calcium disilicide in R$\bar{3}$m, #166, Si_Ca-V_Ca pair by RPBE (remark: the same calculation in r2SCAN missed its lab check on diffusion in compounds) => effective energy of formation of the defect at 300 °C, stoichiometric crystal 2.29 eV